When the etch step (*NH)Si(CH3)3 + HF(g) → *NH2 + SiF(CH3)3(g) (HF breaking the last Si-N back bond) on α-cristobalite SiO2(101) with 4.9 single silanols per nm² (1.63 nm² cell) is calculated with RPBE//r²SCAN+rVV10 (remark: not checked against measurements; a proton is already shared or passed in the adsorbed state), the binding energy of the reactant to the surface (negative if bound) is -0.41 eV. We ran rev-vdW-DF2//r²SCAN+rVV10 on the reaction In(CH3)3(g) → In(CH3)2* + CH3* (dissociative adsorption) at the two atoms of one dimer (bare As and bare As) on clean AlAs(001)-c(4×4)β (the dimer is the middle one of its block, 1.28 nm² cell) (remark: not checked against measurements) and found that its initial-state adsorption energy ΔE_ads (negative if energetically favourable) is -0.52 eV and its ΔEr (separated reactants → product) at the best site found is -1.43 eV. When the reaction H2O(g) → OH* + H* (dissociative adsorption; OH goes to the In atom and H to the As atom) at a threefold atom at the trench's edge and the dimer atom that it bears (bare In and bare As) on adsorbate-free InAs(001)-β2(2×4) (2.96 nm² surface cell) is calculated with HSE06-D3(BJ)//r²SCAN+rVV10 (remark: not checked against measurements), the binding energy before reaction (negative if bound) is -0.77 eV and the ΔE_rxn from the separated reactants to the product is -0.14 eV. When the etch step (*N)SiCl3 + Cl2(g) → *NCl + SiCl4(g) (Cl2 breaking the last Si-N back bond; once the site has reacted with 2 HCl) on β-Si₃N₄(0001) surface with 6.0 Cl atoms and 6.0 NH groups per nm² (1.50 nm² surface cell) is calculated with r²SCAN+rVV10 (remark: not checked against measurements; includes the strain of a crowded layer), the binding energy of the reactant to the surface (negative if bound) is -0.23 eV, the relative energy of the separated products (separated reactants = 0) is -0.83 eV, the E(adsorbed products) − E(separated reactants) is -1.19 eV and the desorption energy of the gas-phase product is 0.36 eV. When the reaction ZnEt2 → ZnEt* + Et* (dissociative adsorption) on bare a-InGaZnO₄ (1.16 nm² supercell) is calculated with HSE06-D3(BJ)//r²SCAN+rVV10 (remark: not checked against measurements; one patch of a glass that a learned potential made), the initial-state adsorption energy ΔE_ads (negative if energetically favourable) is -1.66 eV, the ΔE_rxn (separated reactants → product) is -2.04 eV and the ΔEr (separated reactants → product) at the best site found is -2.60 eV. When the etch step (*Ge)(*GeH)GeF2 + HF(g) → (*GeH)GeF3 + *GeH (HF breaking the Ge-Ge back bond; once the site has reacted with 1 HF) on H-terminated Ge(110) (one H per surface Ge atom) (1.36 nm² surface cell) is calculated with rev-vdW-DF2//r²SCAN+rVV10 (remark: not checked against measurements), the binding energy of the reactant to the surface (negative if bound) is -0.37 eV and the reaction energy ΔEr (product relative to isolated reactants) is -0.48 eV. We ran HSE06-D3(BJ)//r²SCAN+rVV10 on the ligand transfer F* + BCl3 → Cl* + BFCl2, which hands Cl to a top La atom (originally bonded to 9 F; already with 1 Cl in place of as many F) on LaF₃ (0001) (1.33 nm² surface cell) (remark: not checked against measurements) and found that its initial-state adsorption energy E_ads (negative values indicate binding) is -1.39 eV. When the reaction O-H* + Sn(tBu)(NMe2)3 → O-Sn(tBu)(NMe2)2* + HNMe2 (first ligand exchange) on hydroxylated bixbyite In2O3(111), with 3.4 bridging OH per nm² (1.78 nm² cell) is calculated with RPBE//r²SCAN+rVV10 (remark: not checked against measurements), the binding energy before reaction (negative if bound) is 1.34 eV, the reaction energy after desorption of the gaseous product, relative to the separated reactants is 0.33 eV, the overall reaction energy at the best site found, separated reactants to separated products is -0.05 eV, the reaction energy to the adsorbed product state, referenced to the separated reactants, before desorption is 0.78 eV and the desorption energy of the gaseous product is -0.45 eV. We ran rev-vdW-DF2//r²SCAN+rVV10 on the reaction O-AlMe(OiPr)* + H2O → O-Al(OH)(OiPr)* + CH4 (co-reactant's ligand exchange; following O-H* + AlMe2(OiPr) → O-AlMe(OiPr)* + CH4; the grafted Al is bonded to one O and one OH of the surface) on amorphous Ta2O5 with 4.7 OH per nm² (1.27 nm² cell) (remark: not checked against measurements; one patch of a glass that a learned potential made) and found that its binding energy before reaction (negative if bound) is -0.70 eV, its reaction energy after desorption of the gaseous product, relative to the separated reactants is -1.27 eV, its overall reaction energy at the best site found, separated reactants to separated products is -1.37 eV, its reaction energy to the adsorbed product state, referenced to the separated reactants, before desorption is -1.47 eV and its desorption energy of the gaseous product is 0.20 eV. We ran RPBE//r²SCAN+rVV10 on the reaction TiCl4 → TiCl3* + Cl* (dissociative adsorption) on AlN(101̄0) clean surface (0.93 nm² surface cell) (remark: not checked against measurements; other bonds change too; that state lies past the path's highest saddle) and found that its binding energy before reaction (negative if bound) is -2.30 eV. We ran RPBE//r²SCAN+rVV10 on the reaction AsH3(g) + Cl* → AsH2* + HCl(g) (exchange with a surface group; the molecule's H atom bonds to the surface group's Cl atom, and the rest of the molecule stays on the surface) at a surface Ga atom on GaAs (110) surface, otherwise clean (with an H-terminated As neighbour, 1.35 nm² supercell) (remark: not checked against measurements) and found that its binding energy before reaction (negative if bound) is -0.16 eV, its reaction energy after desorption of the gaseous product, relative to the separated reactants is 0.88 eV, its reaction energy to the adsorbed product state, referenced to the separated reactants, before desorption is 0.87 eV and its desorption energy of the gaseous product is 0.01 eV. We ran ωB97M-V//r²SCAN+rVV10 on the reaction O-H* + Mn(EtCp)2 → O-Mn(EtCp)* + EtCpH (first ligand exchange) on hydroxylated monoclinic HfO2(-111), with 2.3 terminal OH and 2.3 bridging OH per nm² (1.31 nm² cell) (remark: not checked against measurements; a bond of the adsorbed molecule has already changed; the gas's spin state is unsure) and found that its binding energy before reaction (negative if bound) is -1.79 eV. We ran rev-vdW-DF2//r²SCAN+rVV10 on the reaction Si2H6(g) → SiH3* + SiH3* (dissociative adsorption; SiH3 goes to the In atom and SiH3 to the P atom) at two top atoms that face each other across a trough (bare In and bare P) on adsorbate-free InP(110) (1.47 nm² supercell) (remark: not checked against measurements) and found that its initial-state adsorption energy ΔE_ads (negative if energetically favourable) is -0.58 eV and its ΔE_rxn (separated reactants → product) is -0.58 eV. When the etch step (*NH)2(*O)Si(OH) + HF(g) → (*NH)2SiF(OH) + *OH (HF breaking the Si-O back bond) on amorphous Si₂N₂O surface with 1.7 NH₂/nm², 3.4 OH/nm² and 3.4 NH/nm² (fourfold-coordinated Si, initially 1.62/1.66 Å from its O neighbors and 1.70/1.73 Å from its N neighbors, 1.66 Å bond dissociates, 1.18 nm² simulation cell) is calculated with RPBE//r²SCAN+rVV10 (remark: not checked against measurements; one patch of a glass that a learned potential made; one site of one small amorphous model; the surface is metastable, as it has a lower form), the binding energy of the reactant to the surface (negative if bound) is -0.50 eV. We ran r²SCAN+rVV10 on the etch step CHF3(g) → CHF2 (on 1 Ni) + F (on 3 Ni) (CHF3 breaking its C-F bond) on clean Ni(111) (0.83 nm² surface cell) (remark: not checked against measurements) and found that its initial-state adsorption energy E_ads (negative values indicate binding) is -0.25 eV and its ΔE from the separated reactants to the product is -0.58 eV. We ran RPBE//r²SCAN+rVV10 on the etch step (*Si)(*SiH)2SiBr + Br2(g) → (*Si)(*SiH)SiBr2 + *SiHBr (Br2 breaking the Si-Si chain bond) on H-terminated Si(110) (one H per surface Si atom) (1.25 nm² surface cell) (remark: not checked against measurements) and found that its binding energy of the reactant to the surface (negative if bound) is 0.00 eV and its E(product) − E(separated reactants) at the best site found is 0.46 eV. We ran ωB97M-V//r²SCAN+rVV10 on the reaction SiH2(g) + CH3* → CH2(SiH3)* (insertion in a surface bond) at a surface Si atom on otherwise H-saturated 3C-SiC(001)-2×1 slab (with an H-terminated Si neighbour, 1.52 nm² supercell) (remark: not checked against measurements; a structure isn't fully relaxed) and found that its binding energy before reaction (negative if bound) is -0.30 eV and its ΔE_rxn from the separated reactants to the product is -2.56 eV. When the ligand transfer F* + SiH4 → H* + SiH3F, which hands H to a top Zn atom (originally bonded to 4 F and 1 O) on fluorinated (101̄0)-oriented wurtzite ZnO, fluorine areal density 11.9×10¹⁴ cm⁻² (1.34 nm² surface cell) is calculated with ωB97M-V//r²SCAN+rVV10 (remark: not checked against measurements; the surface is metastable, as it has a lower form), the initial-state adsorption energy E_ads (negative values indicate binding) is -0.32 eV, the ΔEr from isolated reactants to desorbed products is 0.24 eV, the reaction energy to the adsorbed products, referenced to the separated reactants, excluding desorption is -0.48 eV, the product desorption energy is 0.71 eV and the reaction energy ΔE = E(separated products) − E(separated reactants), lowest-energy surface structure found is -0.08 eV. When the ligand transfer O* + Hacnac → O-H* + acnac* (acnac = 4-iminopent-2-en-2-olate), which hands acnac to a top Ga atom (originally bonded to 3 O) on clean β-Ga₂O₃(010) surface (1.37 nm² surface cell) is calculated with HSE06-D3(BJ)//r²SCAN+rVV10 (remark: not checked against measurements; the surface is metastable, as it has a lower form), the initial-state adsorption energy E_ads (negative values indicate binding) is -2.53 eV, the ΔE from the separated reactants to the product is -3.00 eV and the reaction energy from the separated reactants to the product, in the surface's lowest form found is -3.95 eV. When the ligand transfer F* + SiHCl(CH3)2 → Cl* + SiHF(CH3)2, which hands Cl to a top Ga atom (originally bonded to 3 N and 3 F) on (0001) surface of GaN with an F : top-Ga ratio of 3 : 4 (1.40 nm² surface cell) is calculated with HSE06-D3(BJ)//r²SCAN+rVV10 (remark: not checked against measurements; the polar slab has an unscreened field), the initial-state adsorption energy E_ads (negative values indicate binding) is -1.69 eV, the reaction energy to the adsorbed products, referenced to the separated reactants, excluding desorption is -2.04 eV and the reaction energy ΔE = E(separated products) − E(separated reactants), lowest-energy surface structure found is -0.94 eV. When the ligand transfer F* + BCl3 → Cl* + BFCl2, which hands Cl to a top Hf atom (originally bonded to 6 F; already with 2 Cl in place of as many F) on HfF₄ (100) (1.52 nm² surface cell) is calculated with HSE06-D3(BJ)//r²SCAN+rVV10 (remark: not checked against measurements), the initial-state adsorption energy E_ads (negative values indicate binding) is -0.34 eV. We ran r²SCAN+rVV10 on the reaction O-H* + SnBr4 → O-SnBr3* + HBr (first ligand exchange) on hydroxylated rutile SnO₂(110) with 4.7 terminal and 4.7 bridging OH groups per nm² (1.29 nm² surface cell) (remark: not checked against measurements; sensitive to the slab's thickness) and found that its binding energy before reaction (negative if bound) is -0.66 eV, its reaction energy after desorption of the gaseous product, relative to the separated reactants is 0.17 eV, its reaction energy to the adsorbed product state, referenced to the separated reactants, before desorption is -0.18 eV and its desorption energy of the gaseous product is 0.35 eV. We ran HSE06-D3(BJ)//r²SCAN+rVV10 on the ligand transfer F* + Si(CH3)3(NMe2) → NMe2* + SiF(CH3)3, which hands NMe2 to a top In atom (originally bonded to 6 F) on InF3(01-12) (1.17 nm² cell) (remark: not checked against measurements) and found that its initial-state adsorption energy E_ads (negative values indicate binding) is -0.97 eV, its ΔEr from isolated reactants to desorbed products is -0.81 eV and its reaction energy to the adsorbed products, referenced to the separated reactants, excluding desorption is -0.72 eV. We ran r²SCAN+rVV10 on the reaction O-Si(OEt)3* + H2O → O-Si(OH)(OEt)2* + EtOH (co-reactant's ligand exchange; following O-H* + Si(OEt)4 → O-Si(OEt)3* + EtOH; the grafted Si is bonded to one O of the surface) on hydroxylated α-Al₂O₃(0001) surface bearing 15.3 bridging OH per nm² (1.37 nm² supercell) (remark: not checked against measurements) and found that its initial-state adsorption energy ΔE_ads (negative if energetically favourable) is -0.66 eV, its ΔE from infinitely separated reactants to infinitely separated products is 0.07 eV, its ΔE_rxn from separated reactants to products still adsorbed on the surface is -0.55 eV and its desorption energy of the gas-phase product is 0.62 eV. When the ligand transfer F* + AlCl2(CH3) → Cl* + AlFCl(CH3), which hands Cl to a top Sc atom (originally bonded to 5 F) on ScF₃(100) at its fivefold site (1.62 nm² surface cell) is calculated with HSE06-D3(BJ)//r²SCAN+rVV10 (remark: not checked against measurements), the initial-state adsorption energy E_ads (negative values indicate binding) is -2.83 eV and the ΔEr from isolated reactants to desorbed products is -0.12 eV. When the reaction NH3(g) + H* → NH2* + H2(g) (exchange with a surface group; the molecule's H atom bonds to the surface group's H atom, and the rest of the molecule stays on the surface) at a surface In atom on H/InN(0001) (3/4 ML H, 1.30 nm² supercell) is calculated with rev-vdW-DF2//r²SCAN+rVV10 (remark: not checked against measurements), the binding energy before reaction (negative if bound) is -1.43 eV, the reaction energy after desorption of the gaseous product, relative to the separated reactants is -0.46 eV, the reaction energy to the adsorbed product state, referenced to the separated reactants, before desorption is -0.50 eV and the desorption energy of the gaseous product is 0.04 eV. When the reaction O-H* + Ti(OEt)4 → O-Ti(OEt)3* + EtOH (first ligand exchange) on hydroxylated anatase TiO2(001), with 4.7 terminal OH per nm² (1.28 nm² cell) is calculated with rev-vdW-DF2//r²SCAN+rVV10 (remark: not checked against measurements), the binding energy before reaction (negative if bound) is -1.66 eV and the overall reaction energy at the best site found, separated reactants to separated products is -1.26 eV. We ran HSE06-D3(BJ)//r²SCAN+rVV10 with a CCSD(T) cluster correction on the etch step (*C)2(*CH)CH + NF2(g) → (*C)2(*CH)C• + NHF2(g) (NF2• taking H) on diamond(100)-(2×1), with one H on each dimer atom (1.01 nm² cell) (remark: not checked against measurements) and found that its binding energy of the reactant to the surface (negative if bound) is -0.09 eV and its relative energy of the separated products (separated reactants = 0) is 1.34 eV. When the ligand transfer F* + SiCl3(CH3) → Cl* + SiFCl2(CH3), which hands Cl to a top Zr atom (originally bonded to 5 F and 3 O) on ZrO₂(1̄11) (monoclinic, fluorinated surface, 18.0 F/nm²) (1.33 nm² surface cell) is calculated with r²SCAN+rVV10 (remark: not checked against measurements; the starting site has a lower form; the surface is metastable, as it has a lower form), the initial-state adsorption energy E_ads (negative values indicate binding) is -0.52 eV, the ΔEr from isolated reactants to desorbed products is -0.12 eV, the reaction energy to the adsorbed products, referenced to the separated reactants, excluding desorption is -0.27 eV and the product desorption energy is 0.15 eV. When the reaction O-H* + SiH3(NiPr2) → O-SiH3* + HNiPr2 (first ligand exchange) on OH/H-terminated Si₀.₅Ge₀.₅(100), OH on the dimer Si and H on the dimer Ge, alternating sides along the row (1.22 nm² surface cell) is calculated with rev-vdW-DF2//r²SCAN+rVV10 (remark: not checked against measurements; one random arrangement of the alloy), the binding energy before reaction (negative if bound) is -0.68 eV, the reaction energy after desorption of the gaseous product, relative to the separated reactants is -0.80 eV, the reaction energy to the adsorbed product state, referenced to the separated reactants, before desorption is -1.10 eV and the desorption energy of the gaseous product is 0.30 eV.